{"compound": "RbF2", "space_group": "I4/mmm", "system": "O substituting for F, 1 in 16", "method": "DFT (r2SCAN)", "lattice constant a [Å]": 3.905, "lattice constant c [Å]": 7.486, "mean distance from the doped site to its nearest neighbour [Å]": 1.421, "change in volume per atom [%]": 1.763}
{"compound": "GaPt6Ta", "space_group": "P4/mmm", "method": "HSEsol", "density of states within about 0.4 eV of the Fermi level [states/eV per atom]": 0.176}